- monoclinic CaScCuSe3 [P2_1/m], point defect Li_{i}[0], pure-element reservoirs, 24-atom supercell: MS-B86bl (remark: doubtful: it includes the strain energy of another functional's geometry) defect formation energy -0.25 eV
- tetragonal Nb2Pd9Bi [P4/mmm], point defect V_{Pd}[0] (site 1 of 4), pure-element reservoirs, 24-atom supercell: r²SCAN-L (remark: doubtful: it includes the strain energy of another functional's geometry) defect formation energy 0.45 eV
- SrPtO3 [Cmcm], neutral O vacancy (4-fold site), 30-atom cell, from the pure elements: DFT (PBEsol) (remark: doubtful) defect formation energy 2.76 eV
- Sr2PdNi3Sn4 [P-4m2], neutral Ni-on-Sn antisite (site 3 of 3), 30-atom cell, from the pure elements: r2SCAN meta-GGA defect formation energy 2.00 eV
- Nb3N2 [R-3c], neutral H interstitial, 40-atom cell, Nb-rich: HSE06 hybrid DFT (remark: doubtful: it includes the strain energy of another functional's geometry) defect formation energy 0.11 eV
- tetragonal Ba3Au4Al4 [I-42m], point defect Al_{i}[0], pure-element reservoirs, 33-atom supercell: PET-OMAD-S (machine-learned potential) defect formation energy 1.43 eV
- RhNiAuIn [F-43m], neutral Ni vacancy, 32-atom cell, from the pure elements: DFT (PBEsol) defect formation energy 0.26 eV
- orthorhombic ordered Hf0.75Zr0.25O2 [Amm2], point defect V_{O}[0] (site 5 of 6), pure-element reservoirs, 24-atom supercell: r²SCAN+rVV10 defect formation energy 6.66 eV
- tetragonal La2Au3GaAl4 [P-4m2], point defect V_{Al}[0] (site 3 of 3), pure-element reservoirs, 30-atom supercell: PET-OMat-S (machine-learned potential) defect formation energy 1.43 eV
- trigonal FeNiAs [P31m], point defect V_{Fe}[0], pure-element reservoirs, 27-atom supercell: DFT (PBEsol) (remark: not the ground state) defect formation energy -0.16 eV
- orthorhombic Y5Co2Cu [Fmmm], point defect Cu_{Co}[0], pure-element reservoirs, 32-atom supercell: DFT-LDA (remark: doubtful: it includes the strain energy of another functional's geometry) defect formation energy 0.04 eV
- Ga2AlN3 [Cc], neutral N vacancy (site 1 of 3), 36-atom cell, from the pure elements: DFT (PBEsol) defect formation energy 4.76 eV